Calculated properties

At the HSE06 hybrid DFT level, a Wᵢ center in ordered Ga₀.₇₅Al₀.₂₅P (space group P4̄3m) (alloy with ordered site occupancies) shows a distance between W and its nearest neighbor Ga in the +3 charge state of 2.63 Å, a distance between W and its nearest neighbor Ga in the +2 charge state of 2.56 Å, a distance between W and its nearest neighbor Ga in the +1 charge state of 2.56 Å and a distance between W and its nearest neighbor Ga in the 0 charge state of 2.53 Å.
According to DD-RSH-CAM, a Wᵢ center in luzonite-type Ga₀.₇₅Al₀.₂₅As (alloy with ordered site occupancies) has a distance between W and its nearest neighbor Ga in the +3 charge state of 2.69 Å, a distance between W and its nearest neighbor Ga in the +2 charge state of 2.60 Å, a distance between W and its nearest neighbor Al in the +1 charge state of 2.61 Å and a distance between W and its nearest neighbor Ga in the 0 charge state of 2.56 Å.